Computed values

HSE06 gives MnSb₄O₆Cl₂ [P2₁2₁2₁, #19] a calculated lowest direct bandgap of 3.67 eV and a calculated electronic band gap E_g with SOC included of 3.63 eV. r2SCAN+rVV10 predicts that C₇H₁₉IN₂ [P2₁, #4] has a calculated lowest direct bandgap of 5.15 eV and a calculated electronic band gap E_g with SOC included of 4.90 eV. HSE06 gives MnNbF₆ [P1̄, #2] a calculated lowest direct bandgap of 2.42 eV. HSE06 predicts that K₃Sr₂Cl₇ [I4/mmm, #139] has a calculated lowest direct bandgap of 5.78 eV and a calculated electronic band gap E_g with SOC included of 5.68 eV.